Calculated properties

[PBE] ScInAl2N4 (space group Pm), Ge substituting for N (next to 3 Al and 1 In), 1 in 16: substitutional energy = 4.20 eV
[LDA] HfZr2N3 (space group Immm) (remark: doubtful: it includes the strain energy of another functional's geometry): E_f = -2.19 eV per atom